We ran HSE06-D3(BJ)//r2SCAN+rVV10 on a neutral S atom on C's site in H-covered diamond(111) (0.88 nm² cell) (remark: r2SCAN+rVV10 missed its lab check; a carrier lies partly on the slab's underside; its electronic state is in doubt) and found that its energy of the substituent in the top layer relative to layer 8 (negative if favourable) is -5.64 eV, its segregation energy from layer 8 to layer 4, negative if favorable is -0.08 eV and its surface segregation energy from layer 8 with the site's H removed to ½ H2 in the gas phase (negative if favorable) is -5.93 eV.